{"formula": "rutile TiO₂ with 2 Ti replaced by Al and 2 O by F in a supercell of 8 formula units", "case": "lowest-energy configuration found, relaxed to zero stress, space group Cm, parent rutile axes with a ≤ b", "xc": "DFT-LDA", "remark": "not checked against measurements", "lattice constant a [Å]": 4.532, "lattice constant b [Å]": 4.532, "lattice constant c [Å]": 2.894, "volume per formula unit [Å³]": 29.70, "largest deviation of a cell angle from 90° [degrees]": 1.6}
{"formula": "the reaction Ni(acac)* → Ni(CH3C(O)CHC(CH2)O)* + H* on Ni/Si-terminated NiSi(010) (axes b < a < c)", "case": "acac: acetylacetonate", "xc": "r2SCAN+rVV10//rev-vdW-DF2", "remark": "the same calculation in rev-vdW-DF2 missed its lab check", "activation barrier from the adsorbed reactant [eV]": 0.87}
{"formula": "silicon (100) surface, 2×1 dimer reconstruction, with one hydrogen atom on each dimer atom", "case": "reaction Si-H* + MoCl5 → Si-MoCl4* + HCl at a full inhibitor layer of butylphosphonic acid (bound by BuPO3H2 + H* → PC4H10O3* + H2; 5.1 per nm²), lateral cell area: 1.18 nm²", "xc": "optB88-vdW//r2SCAN+rVV10", "remark": "not checked against measurements; a surface atom is drawn up, over an unknown barrier; from a constrained structure, not a true saddle; its electronic state is in doubt; other bonds change too", "transition-state energy (relative to the separated reactants) [eV]": 3.21, "activation barrier (from the adsorbed state) [eV]": 4.03, "shift of the transition-state energy by the inhibitor (inhibited less uninhibited surface, each at its best site) [eV]": 3.26}
{"formula": "amorphous HfO₂ with 6.7 OH per 100 Å² of surface", "case": "reaction O-[C3H7Cl2Si]* + Hf(NMe2)4 → O-Hf(NMe2)3* + [C3H7Cl2Si]NMe2* (Hf(NMe2)4 = tetrakis(dimethylamido)hafnium) at a full inhibitor layer of trichloro(propyl)silane (bound by Si(nPr)Cl3 + H* → SiC3H7Cl2* + HCl; 2.5 per nm²), less one molecule per cell,, 1.19 nm² slab cell, gas phase at 10 Pa", "xc": "transition-state theory on r2SCAN+rVV10", "remark": "not checked against measurements; a by-product's leaving isn't counted; a higher saddle may lie on the way; an unconfirmed saddle; one patch of a glass that a learned potential made; the product can fall back, so it assumes a further step that takes 1 s; with estimated vibrations", "log10 of the net rate per site in s⁻¹, ignoring competing reactions (150 °C)": -12.0, "log10 of the net rate per site in s⁻¹, ignoring competing reactions (250 °C)": -13.7, "log10 of the net rate per site in s⁻¹, ignoring competing reactions (350 °C)": -14.8}
{"formula": "V_O with 2 added H near the a-HfO₂/a-InGa₃Zn₂O₈ interface", "case": "z = 0.2 Å into amorphous HfO₂, with z = 0 at interface 1", "xc": "DFT (r2SCAN)", "remark": "one site in one model; not checked against measurements", "binding energy (positive if bound) relative to 2 free H atoms (charge 0 before and after) [eV]": 4.53}
{"formula": "OH-terminated a-WO₃ (4.1 OH/nm²) as a model for tungsten native oxide", "case": "reaction [C2H3O2]* + MoO2Cl2 → Cl* + [C2H3O2]MoO2Cl at a full inhibitor layer of acetic acid (bound by AcOH + OH* → C2H3O2* + H2O; 3.4 per nm²), 1.46 nm² slab cell, gas phase at 10 Pa", "xc": "transition-state theory on ωB97M-V//r2SCAN+rVV10", "remark": "not checked against measurements; one patch of a glass that a learned potential made; with estimated vibrations", "log10 of the rate constant of the reaction from the adsorbed state in s⁻¹ (400 °C)": -1.4}
{"formula": "near-interface Ge dangling bond backed by three Ge, Al₂O₃ on Ge(001)", "case": "0.7 Å into the Ge from interface 1, the upper (001) face of Ge against Al2O3, total charge +1, reaction: among the atoms of Ge-H + H in a bond of the channel, a step that breaks Ge-Ge, Ge-H, Ge-O and Ge-H and forms Ge-Ge, Ge-O and O-H", "xc": "hybrid DFT (HSE06)", "remark": "one path at one site in one model; an end point may not be fully relaxed; the start is hardly a minimum; the path dips below its end; not checked against measurements", "reaction energy (final less initial state) [eV]": -1.82}
{"formula": "amorphous mixed oxide of indium, gallium and zinc in the atomic proportions 1:1:2", "case": "Zn atom (bonded to 4 O; to 5 O without the defect; 2.27 Å from the defect) at an O vacancy holding one H (charge +1; as H on metal; the missing O was bonded to 1 In and 3 Zn; nearest metals Zn at 1.8 Å, In at 2.1 Å, Zn at 2.3 Å, Zn at 2.5 Å and Zn at 3.6 Å)", "xc": "LAK on r2SCAN geometries", "remark": "such values missed their lab check; a learned potential made the glass", "quadrupole coupling C_Q of ⁶⁷Zn [MHz]": 23.7}
{"formula": "Pca2_1 ZrO₂ (011) slab in vacuum (5 cation layers)", "case": "polar c axis, bare surfaces", "xc": "one-shot HSE06 on r2SCAN+rVV10 orbitals and geometries", "remark": "this method missed its lab check; it may have no barrier to the lower form; only metastable; the k-mesh can miss a band edge", "ionisation energy (from the bulk band edge, polarization's positive face) [eV]": 6.29, "ionisation energy (from the bulk band edge, polarization's negative face) [eV]": 7.60}
{"formula": "[CdCl₂(OH)(H₂O)₂]⁻(aq)", "case": "trigonal-bipyramidal geometry, singlet state", "xc": "B3LYP-D4/C-PCM with 12 explicit outer waters", "mean bond length from Cd to Cl [Å]": 2.548, "mean bond length from Cd to hydroxide [Å]": 2.184, "mean bond length from Cd to water [Å]": 2.425, "number of hydrogen bonds donated to the outer waters": 5, "number of hydrogen bonds accepted from the outer waters": 8}
{"formula": "AlN", "sg": "P6₃mc, #186", "case": "ordered alloy with Si substituting for 1 of 8 Al atoms, wurtzite, charge-neutral Al₇SiN₈ supercell, space group P3m1, uniaxial tension along [0001], other stress components relaxed", "xc": "DFT (r2SCAN)", "remark": "run without spin, though a magnetic state lies lower at the highest stress", "strain energy (at 1% tensile strain) [meV/atom]": 1.0, "strain energy (at 2.5% tensile strain) [meV/atom]": 6.2, "strain energy (at 5% tensile strain) [meV/atom]": 25.5, "strain energy (at 7.5% tensile strain) [meV/atom]": 57.4, "strain energy (at 10% tensile strain) [meV/atom]": 100.3, "strain energy (at 12.5% tensile strain) [meV/atom]": 149.0}
{"formula": "5-cation-layer free-standing (100) slab of NaCl-type GaN (Fm-3m)", "case": "clean surface", "xc": "one-shot HSE06 on r2SCAN+rVV10 orbitals and geometries", "remark": "not checked against measurements; the k-mesh can miss a band edge", "ionisation energy (mean of both faces) [eV]": 5.27, "electron affinity (mean of both faces) [eV]": 4.22, "calculated band gap (counting any surface states) [eV]": 1.05}
{"formula": "adsorbed CH₂C on Ru(10-15)", "xc": "optB88-vdW//rev-vdW-DF2", "remark": "the same calculation in rev-vdW-DF2 missed its lab check", "formation energy (against CH4(g) and H2(g)) [eV]": 1.27}
{"formula": "reaction SnH₂Br₂(g) + e⁻ → SnH₂Br(g) + Br⁻(g)", "xc": "CCSD(T)//ωB97X-D3(BJ)", "remark": "not checked against measurements", "thermochemical threshold energy at 0 K [eV]": 0.05}
{"formula": "NTa", "sg": "P-6m2, #187", "case": "molybdenum interstitial migration", "xc": "PBEsol on r2SCAN geometries", "remark": "not checked against measurements; a lower, disordered structure isn't counted; a lower path may be missing", "migration barrier (within the (001) plane) [eV]": 2.05, "solution energy at the highest saddle (against bulk Mo) [eV]": 15.44}
{"formula": "a 3-layer stack of MoS2 in AbA BcB AbA stacking", "case": "sites lettered from the bottom, anions in capitals", "xc": "r2SCAN+rVV10", "remark": "not checked against measurements", "interlayer binding energy (per interface) [meV/Å²]": 21.90}